Computed values

gas-phase reaction Ru(acac)2(CO)2 + C6H5OH → Ru(OC6H5)(acac)(CO)2 + Hacac, second reactant: a molecular model of a phenolic hydroxyl; surface modeled: an oxidised carbon mask, or a resist; Hacac: acetylacetone (enol), acac: acetylacetonate | ωB97X-D3(BJ) | activation entropy at 298 K and 1 bar (from separated reactants, singlet path): -197.2 J/(mol K) | zero-point contribution to the activation enthalpy (from separated reactants, singlet path): -7.4 kJ/mol